At the DFT (r2SCAN) level, Ba₄HfO₆ (R-3c, no. 167) (evaluated at temperature T = 600 K) shows an a-axis phonon thermal conductivity κph of 1.2 W/(m·K), a κL,b of 1.2 W/(m·K) and a lattice part of the thermal conductivity along c of 1.7 W/(m·K).

At the r2SCAN+rVV10 level, pyrite-type CdSe2 (Pa-3) (at 300 K) shows a κ_lat of 1.7 W/(m·K), an isotopically pure κph of 1.7 W/(m·K), a κL at 100 nm grain size of 1.2 W/(m·K), a lattice contribution to the thermal diffusivity of 1.0 mm²/s, a CV per unit volume of 1.64 MJ/(m³ K) and a heat-capacity-weighted anharmonic linewidth-to-frequency ratio in percent of 4.5.

At the r2SCAN+U level, CaNi2TeO6 (R3) (at 600 K) shows an a-axis phonon thermal conductivity κph of 3.8 W/(m·K), a κL,b of 3.8 W/(m·K) and a lattice part of the thermal conductivity along c of 3.4 W/(m·K).

According to DFT (r2SCAN), GaAlO₃ (Pna2₁, no. 33) (evaluated at temperature T = 300 K) has an a-axis phonon thermal conductivity κph of 3.2 W/(m·K), a κL,b of 3.0 W/(m·K) and a lattice part of the thermal conductivity along c of 2.4 W/(m·K).